First-principles data

formula; space group; system; method; remark; result
gaseous Ru(MeCp)(dmpd); -; name: (2,4-dimethylpentadienyl)(methylcyclopentadienyl)ruthenium; ωB97M-V//ωB97X-D3(BJ); -; change in the cation's energy on relaxing from the neutral's geometry -0.46 eV
gas-phase reaction InMe2(tBu) → InHMe2 + Me2C=CH2; -; -; ωB97M-V//PBE0-D3(BJ); not checked against measurements; "activation enthalpy at 298 K (one step) 154.6 kJ/mol; Gibbs energy of activation at 298 K and 1 bar (one step) 164 kJ/mol; Gibbs energy of activation at 500 K and 1 bar (one step) 169 kJ/mol; Gibbs energy of activation at 700 K and 1 bar (one step) 173 kJ/mol"
gas-phase protolysis Ni(CH2CHCH2)Cp + HCOOH → Ni(HCOO)Cp + CH3CHCH2; -; -; r²SCAN-D4//ωB97X-D3(BJ); the same calculation in ωB97M-V missed its lab check on transition metals' reaction enthalpies; reaction enthalpy at 298 K -7.0 kJ/mol
Al3Ir intermetallic; No. 194; random vacancies on the Al sublattice, Al-site fraction 8%, overall site fraction 6.2/100; PBEsol; the perfect host distorts too; density of states at the Fermi level 0.19 states/(eV atom)